| Formula | System | Method | Remark | Core-level Ru 3d5/2 binding energy (from the Fermi level, calibrated to one measured line) [eV] | Core-level Ru 3d5/2 binding-energy shift (relative to the substrate's own line) [eV] |
|---|---|---|---|---|---|
| O(2×2)/Ru(0001) surface with hcp-site O at 1/4 ML coverage | surface Ru atom (bonded to 9 Ru, and to Cl of the adsorbate; 1.2 Å below the adsorbate-free surface's top heavy atom; one of 2 alike) beside reacted SiH2Cl2 (split into ClHSi (on O and Ru), H (on Ru) and Cl (on Ru)), θ = 0.99 nm⁻² | PBEsol ΔSCF on r2SCAN+rVV10 geometries | its lab check passed, but had no case like this; other products may be lower | 279.73 | -0.26 |